Simulation summary

At the r²SCAN+rVV10 level, the reaction GeH4(g) → GeH3* + H* (dissociative adsorption) at two neighbouring rebonded atoms at a step's foot (bare Si and bare Si) on otherwise hydrogen-terminated Si(001) 2x1 surface with rebonded SB-type steps (4.73 nm² cell) (remark: other bonds change too; the product isn't quite the equation's) shows a zero-point energy correction to the reaction energy from the separated reactants to the product of 0.00 eV.
According to r²SCAN+rVV10, the reaction BH3(g) + H* → BH2* + H2(g) (exchange with a surface group; the two bonds swap partners) at a surface Ge atom on H-terminated Ge(110) (1.36 nm² cell) has a zero-point energy correction to the reaction energy from the separated reactants to the separated products of -0.06 eV.
According to r²SCAN+rVV10, the reaction Br* + H* → HBr(g) (recombinative desorption) at neighbouring atoms of two dimers in one row (Si-Br and Ge-H) on otherwise hydrogen-covered silicon (001)-(2×1) surface (2.36 nm² cell) has a ZPE contribution to the reaction energy, taken to the separated products of -0.08 eV.
According to r²SCAN+rVV10, the reaction Sn-O + HF → Sn-F + H-O of one molecule with one Sn-O bond in amorphous SnO2 (at one 2.25 Å bond picked as typical, with the attacked Sn bonded to 6 O, and the leaving O to 3 Sn at angles of 106° and 118° to the bond) (remark: a learned potential made the glass; other bonds change too; the molecule splits at another bond first) has a ΔZPE of reaction (vs. free molecule + bare glass) of 0.12 eV.
According to r²SCAN+rVV10, the etch step *WBr3 + *Br → WBr4(g) (the W is an adatom, and takes Br from the terrace) on Br-covered W(110) (0.9 Br atoms per nm² on the terrace) (1.13 nm² cell) (remark: the initial surface has a lower form; the open-shell product is less sure) has a ΔE_ZPE for the reaction to the separated products of -0.02 eV.
At the r²SCAN+rVV10 level, the reaction Ga-O + H2 → Ga-H + H-O of one molecule with one Ga-O bond in a-InGaZnO4 (at one 1.84 Å bond picked for a low product, with the attacked Ga bonded to 4 O, and the leaving O to 2 Ga and 1 Zn at angles of 89° and 96° to the bond) (remark: a learned potential made the glass; other bonds change too; reducing the cations instead may be far more favourable) shows a ΔZPE of reaction (vs. free molecule + bare glass) of 0.25 eV.
According to r²SCAN+rVV10, the reaction SiHCl(g) → SiHCl* (addition to dangling bonds; the Si atom bridges the two sites) at an atom of a step's edge and a top atom bonded to it (bare Si and bare C) on otherwise H-terminated 4H-SiC(000-1) with bilayer steps (2.62 nm² cell) (remark: other bonds change too) has a zero-point energy correction to the reaction energy from the separated reactants to the product of 0.08 eV.
At the r²SCAN+rVV10 level, the etch step *PtF4 + *F → PtF5(g) (the Pt is an adatom, and takes F from the terrace) on F-covered Pt(111) (3.7 F atoms per nm² on the terrace) (1.07 nm² cell) (remark: its electronic state is in doubt; other bonds change too; the open-shell product is less sure) shows a ΔE_ZPE for the reaction to the separated products of 0.00 eV.
According to r²SCAN+rVV10, the reaction O-SiMe2(NMe2)* + OH → O-SiMe(NMe2)(CH2)* + H2O (hydrogen abstraction by a radical; following O-H* + SiMe2(NMe2)2 → O-SiMe2(NMe2)* + HNMe2; the grafted Si is bonded to one O of the surface) on hydroxylated (101) surface of α-cristobalite SiO2, 4.9 OH nm⁻², all single silanols (1.63 nm² cell) has a zero-point energy correction to the reaction energy from the separated reactants to the separated products of -0.01 eV.
At the r²SCAN+rVV10 level, the reaction Si-Si + NH3 → Si-NH2 + H-Si of one molecule with one Si-Si bond in H12Si108 model of a-Si:H with 10% H (at one 2.45 Å bond picked for a low product, with the attacked Si bonded to 1 H and 3 Si, and the leaving Si to 4 Si at angles of 109°, 119° and 122° to the bond) (remark: a learned potential made the glass; some cells of the glass have a lower form; the energy may include a settling of the glass) shows a ΔZPE of reaction (vs. free molecule + bare glass) of -0.02 eV.